First-principles data

4H-carborundum, silicon-on-carbon antisite defect adjacent to substitutional chlorine on the carbon site, 4H polytype, charge +2, spin 1/2, on the hexagonal site of C and the quasi-cubic site of C, about Cs symmetry, nucleus: Si with 4 C at 1.88 to 1.89 Å and 1 Si at 2.64 Å, 2.64 Å from the atom with the most spin, mean of 2 alike | HSE (remark: the isotropic part lacks core polarization) | ²⁹Si HFC Axx (principal value of smallest magnitude): -30.5 MHz | middle principal silicon-29 HFC value by magnitude: -30.6 MHz | silicon-29 hyperfine interaction along the principal axis of strongest coupling: -32.8 MHz
diamond cubic Si in Fd-3m, In on Si's site next to interstitial Ni, charge 0, spin 1/2, about Cs symmetry, nucleus: Si with 4 Si at 2.33 to 2.45 Å and 1 Ni at 2.37 Å, 2.37 Å from the atom with the most spin, mean of 2 alike | HSE (remark: the isotropic part lacks core polarization) | ²⁹Si HFC Axx (principal value of smallest magnitude): 12.1 MHz | middle principal silicon-29 HFC value by magnitude: 14.0 MHz | silicon-29 hyperfine interaction along the principal axis of strongest coupling: 17.3 MHz
beta-trisilicon tetranitride in P63/m, substitutional rhenium on the silicon site, charge +1, spin 1, about Cs symmetry, nucleus: Si with 4 N at 1.71 to 1.74 Å, 3.01 Å from the atom with the most spin, mean of 2 alike | HSE (remark: the isotropic part lacks core polarization) | ²⁹Si HFC Axx (principal value of smallest magnitude): -8.71 MHz | middle principal silicon-29 HFC value by magnitude: -9.36 MHz | silicon-29 hyperfine interaction along the principal axis of strongest coupling: -12.6 MHz